Crystal & Symmetry & System & Theory & Remark & Result \\
\hline
AgInS2O8 & C2/m & - & HSE06 & - & heat of formation -1.4 eV/atom \\
scandium ruthenium germanide ScRu$_2$Ge$_2$ & I4/mmm, tetragonal & neutral Ge vacancy (VGe), 25-atom supercell, referenced to the pure elements & r2SCAN+SOC & doubtful: the cell, or its vacuum, may be too small for this result & formation energy E$_f$ 2.7 eV \\
CaPtAl$_4$ intermetallic & P2$_1$/m, monoclinic & - & PBEsol & - & N(E) within ~0.4 eV of E$_F$ 0.319 states/eV per atom \\
Co$_2$GaHf$_2$InIr$_2$ & P$\bar{4}$m2, tetragonal & Tl substituting for In (TlIn), 1 in every 4 substituted & GAM & doubtful: it includes the strain energy of another functional's geometry & substitution energy E$_{sub}$ 1.5 eV \\
BaMg$_{11}$Zn intermetallic & P$\bar{1}$, triclinic & - & PBEsol & - & N(E) within ~0.4 eV of E$_F$ 0.466 states/eV per atom \\
cesium cadmium chloride Cs$_3$CdCl$_5$ & I4/mcm, tetragonal & neutral Cl vacancy (VCl) (6-fold site), cell size N$_{atoms}$ = 36 & HSE06 & - & theoretical maximum gap around the Fermi energy 2.267 eV; theoretical energy gap between occupied and unoccupied states 1.540 eV; cell spin magnetic moment 1 μB; largest local spin magnetic moment μ$_{spin}$ 0.169 μB \\
Mg$_2$SSe$_5$Zn$_4$ & P3m1, trigonal & Al substituting for Zn (AlZn) (site 4 of 4), Al doping level: 25% & r2SCAN+D3(BJ) & doubtful & cell spin magnetic moment 0.203 μB; largest local spin magnetic moment μ$_{spin}$ 0.058 μB \\
Ir7Co & Fm-3m & Cu substituting for Co, 1 in 4 & PBEsol & - & N(E) within ~0.4 eV of E$_F$ 1.067 states/eV per atom; spin polarization P close to the Fermi level 8.83 %; largest local spin magnetic moment μ$_{spin}$ 1.724 μB \\
Au$_3$Ag$_2$In intermetallic & P2/m, monoclinic & (001) surface plane, thickness t = 6.4 Å & PET-OMAD-S (machine-learned potential) & doubtful & γ$_{surf}$ 0.9 J m⁻² \\
rubidium strontium tin selenide Rb$_2$SrSn$_2$Se$_4$ & C2/m, monoclinic & P substituting for Se (PSe) (7-fold site), 1 in every 12 substituted & N12 & - & theoretical maximum gap around the Fermi energy 0.681 eV; theoretical energy gap between occupied and unoccupied states 0.000 eV \\
rubidium magnesium silver telluride RbMgAgTe$_2$ & - & thin (100)-oriented layer, thickness ≈ 9 Å & LDA+SOC & - & E$_{vac}$ − E$_{CBM}$ 3.1 eV \\
CN$_4$Sc$_5$ & I4/m, tetragonal & neutral N vacancy (VN), cell size N$_{atoms}$ = 30 & HSE12s & doubtful: the average over energy may be far from the value at the Fermi level itself, and can even change the other way & N(E) within ~0.4 eV of E$_F$ 0.058 states/eV per atom \\
pyrochlore O$_7$V$_2$Y$_2$ & - & - & HSE12s & - & largest local spin magnetic moment μ$_{spin}$ 0.901 μB \\
Pt3Al & I4/mcm & Ni substituting for Al, 25% Ni & HISS & - & N(E) within ~0.4 eV of E$_F$ 0.385 states/eV per atom; spin polarization P close to the Fermi level -11.98 %; cell spin magnetic moment 1.154 μB; largest local spin magnetic moment μ$_{spin}$ 0.983 μB \\
Cd$_2$Cs$_3$RbSn$_2$Te$_8$ & P222, orthorhombic & - & PBEsol & - & hole effective mass (harmonic mean over directions) 0.505 m_0; alloy formation enthalpy from the I$\bar{4}$2m parent compounds Rb$_2$CdSnTe$_4$ and Cs$_2$CdSnTe$_4$ 1.695 meV per atom \\
Y$_5$Ir$_2$ intermetallic & C2/c, monoclinic & (001) surface plane, thickness t = 10.6 Å & r2SCAN & - & theoretical energy gap 0.0 eV \\
AsFO & Pna2$_1$, orthorhombic & neutral F vacancy (VF), 24-atom supercell, referenced to the pure elements & HSE06+D3(BJ) & doubtful: it includes the strain energy of another functional's geometry & formation energy E$_f$ 4.2 eV \\
FrHO & Cmc21 & - & PET-MAD-S 1.6 (machine-learned potential) & doubtful: it relaxed to a cell whose proportions differ from the given one's by over 8% & K$_0$ 21 GPa \\
PdNi$_2$Sn$_4$ intermetallic & C2/m, monoclinic & (001) surface plane, thickness t = 5.1 Å & r2SCAN & doubtful & N(E) within ~0.2 eV of E$_F$ 0.594 states/eV per atom \\
YGaAl$_2$ intermetallic & P4/mmm, tetragonal & Pb substituting for Al (PbAl), 1 in every 16 substituted & r2SCAN & - & unit-cell parameter a 4.238 Å; cell length c 4.342 Å; average nearest-neighbor distance at the 12-coordinate dopant site 3.146 Å; change in average atomic volume 2.530 % \\
CGaTi$_2$ MAX phase & - & (10$\bar{1}$0) surface plane, thickness t = 13.2 Å & HSE06 & - & work function 3.7 eV \\
Ba6PdN & C2/m & - & r2SCAN & - & heat of formation -0.3 eV/atom \\
Mg8HfZr3Pb4 & I4/mmm & - & PET-MAD-S 1.6 (machine-learned potential) & - & volume per atom 22 A^3/atom \\
C$_4$SiTi$_2$W & P3m1, trigonal & Mo substituting for W (MoW), 1 in every 4 substituted & PBEsol & - & substitution energy E$_{sub}$ -0.1 eV \\
Mg$_4$HfZr$_3$Ni$_8$ intermetallic & I4/mmm, tetragonal & - & PET-OMat-S (machine-learned potential) & - & polycrystalline shear modulus in the Voigt-Reuss-Hill approximation 43.72 GPa; polycrystalline Young's modulus (Hill) 116.1 GPa; highest phonon frequency at q = 0 for the cell used in the calculation 293.0 cm⁻¹; alloy formation enthalpy from the P4/mmm parent compounds MgZrNi$_2$ and MgHfNi$_2$ -0.306 meV per atom; Poisson's ratio (Hill) 0.328; polycrystalline longitudinal elastic wave velocity v$_l$ 4.966 km/s \\
ScRhNiZn intermetallic & F$\bar{4}$3m, cubic & neutral antisite Rh on the Sc sublattice (RhSc), cell size N$_{atoms}$ = 32 & r2SCAN & - & N(E) within ~0.4 eV of E$_F$ 0.484 states/eV per atom \\
rubidium potassium calcium hydride RbKCaH$_4$ & I4mm, tetragonal & (100) surface plane, thickness t = 4.4 Å & HSE06 & - & z$_{max}$ − z$_{min}$ of the slab's atomic positions 2.589 Å; minimum interatomic distance 2.231 Å \\
YIrZn$_4$ intermetallic & F$\bar{4}$3m, cubic & neutral antisite Ir on the Zn sublattice (IrZn), cell size N$_{atoms}$ = 24 & r2SCAN & - & theoretical maximum gap around the Fermi energy 0.674 eV; theoretical energy gap between occupied and unoccupied states 0.000 eV \\
strontium osmium oxide SrOs$_2$O$_6$ & P$\bar{3}$1m, trigonal & (11$\bar{2}$0) surface plane, thickness t = 10.6 Å & r2SCAN+D3(BJ)-ATM & doubtful: the cells may differ in a second way, such as a distortion that only some of them made, so their differences needn't come from the stated change & E$_{vac}$ − E$_{CBM}$ 4.6 eV \\
LaRhGa intermetallic & P4/nmm, tetragonal & neutral La vacancy (VLa), cell size N$_{atoms}$ = 24 & PBEsol+DMFT & - & largest long-lived d-shell local moment in the paramagnetic state 0.042 μB; largest instantaneous d-shell moment m$_{inst}$ 1.206 μB \\
indium gallium aluminum antimonide In$_4$GaAlSb$_6$ & Pmm2, orthorhombic & Cd substituting for In (CdIn) (site 2 of 4), 1 in every 8 substituted & r2SCAN+rVV10 & doubtful & substitution energy E$_{sub}$ 0.0 eV \\
In5AlAs3Sb3 & Amm2 & - & SevenNet-l3i5 (machine-learned potential) & - & lowest optical-branch frequency at the BZ center (negative for an imaginary mode) 12.38 cm⁻¹ \\